Within DFT-r2SCAN, the neutral Ge vacancy (VGe) in ScGe [Cmcm] (in the germanium-rich limit) is found to have a formation energy E_f of 2.39 eV.
Within DFT-HSE06, the Mg–Sr complex (MgHf–SrHf) in polar orthorhombic HfO2 [Pca2_1] (remark: the host may rearrange around Mg_Hf–Sr_Hf(-2)) is found to have an ε(-4/-2) − E_v of 2.08 eV and an E_c − ε(-4/-2) of 4.00 eV.
The Mg–Mg complex (MgAl–MgAl) in α-Al2O3 [R-3c] was studied in DFT-r2SCAN, where its binding energy of the complex ((Mg_Al–Mg_Al)^{×} formed from Mg_Al^{×} + Mg_Al^{×}, positive = bound) equals 0.15 eV, its binding energy of the complex ((Mg_Al–Mg_Al)′ formed from Mg_Al′ + Mg_Al^{×}, positive = bound) equals 0.07 eV and its binding energy of the complex ((Mg_Al–Mg_Al)′′ formed from Mg_Al′ + Mg_Al′, positive = bound) equals -0.49 eV.
Within r2SCAN with HSE06 band edges, a substitutional Zr impurity at the Lu site (ZrLu) in Lu3Ga5O12 garnet (remark: further charges may be stable) is found to have a luminescence band width at 300 K for capture of a hole by the defect with charge 0 of 0.60 eV.